Ru [Fm-3m], Ni substituting for Ru, 1 in 27
functional: r²SCAN
ΔE_sub: 0.20 eV

(001)-oriented orthorhombic Au₃Ga₂Al surface [#59], 15.7 Å thin film
functional: r²SCAN
workfunction: 4.19 eV

hexagonal ordered Hf₂CSi₀.₅Ge₀.₅ [#187], neutral Si monovacancy, supercell size: 32 atoms, reference: pure elements
functional: PET-MAD-S 1.6 (machine-learned potential)
defect formation enthalpy ΔHf: 1.59 eV

tetragonal BaNb₇O₉ [#123], Zn at the Nb position (site 3 of 3), 1-in-14 replacement
functional: r²SCAN
ΔE_sub: 2.62 eV

(001)-oriented orthorhombic SrLaCo surface [#63], 9.8 Å thin film
functional: r²SCAN
mean nearest-neighbor separation: 2.778 Å
z_max − z_min of the slab's atomic positions: 8.646 Å
shortest nearest-neighbor distance: 2.332 Å

trigonal MoVS₃Se [#156], neutral S monovacancy (site 3 of 6), 36 atoms/cell
functional: rVV10
DOS near EF (about ±0.4 eV): 0.300 states/eV per atom
spin polarisation of the electronic states near the Fermi level: -19.48 %
cell spin magnetic moment: 3.603 μB
largest on-site spin moment: 0.760 μB

triclinic Zn₃As₂O₈ [#2]
functional: DD-r2SCANH
calculated bandgap energy: 5.58 eV

Hf4MoGe3 [I4/mcm], (101) surface, 9.3 Å film
functional: r²SCAN
surface energy γ: 1.90 J m⁻²

orthorhombic BaEuCu₂Ga₄ [#38]
functional: AM05+U
DOS near EF (about ±0.4 eV): 0.450 states/eV per atom
spin polarisation of the electronic states near the Fermi level: 0.21 %
largest on-site spin moment: 6.770 μB

orthorhombic CrSeI [#59], free-standing 2D crystal, number of layers: 1
functional: r²SCAN
net spin moment: 1.00 μB/atom

Ta8W [I4/mmm]
functional: EAM (force field)
G_Hill: 73.67 GPa
Young's modulus (Voigt–Reuss–Hill average): 197.0 GPa
c11: 277.4 GPa
c12: 166.1 GPa
c13: 165.1 GPa
c33: 268.4 GPa

monoclinic MgSc₂Br₆ [#12]
functional: N12
DOS near EF (about ±0.2 eV): 0.676 states/eV per atom

La2YSb2 [P4/mbm], (101) surface, 7.7 Å film
functional: HSE06
remark: doubtful: it includes the strain energy of another functional's geometry
surface energy γ: 1.17 J m⁻²

(100)-oriented tetragonal Y₅SiSe₄ surface [#87], 13.6 Å thin film
functional: MS1
remark: doubtful: it includes the strain energy of another functional's geometry
surface energy γ: 0.92 J m⁻²

monoclinic ordered In₀.₂₅Ga₀.₇₅Se₀.₇₅S₀.₂₅ [#6]
functional: PET-OMat-S+D3(BJ) (machine-learned potential)
lowest zone-centre optic mode frequency (negative when imaginary): 42.06 cm^-1

(110)-oriented tetragonal YZrN₂ surface [#123], 7.0 Å thin film
functional: TM
DOS near EF (about ±0.2 eV): 0.201 states/eV per atom